First-principles data

Within transition-state theory on HSE06-D3(BJ)//r2SCAN+rVV10, the reaction [C2H3O2]* + HfCl4 → Cl* + [C2H3O2]HfCl3 at a full inhibitor layer of acetic acid (bound by AcOH + OH* → C2H3O2* + H2O; 3.4 per nm²), less one molecule per cell, on amorphous SiO$_{2}$ surface with an OH density of 4.1 nm⁻² (lateral cell area 1.45 nm², under 10 Pa of gas) (remark: not checked against measurements; one patch of a glass that a learned potential made; the slab has a lower form; with estimated vibrations) is found to have a log10 of the rate constant of the reaction from the adsorbed state in s⁻¹ (250 °C) of -1.6.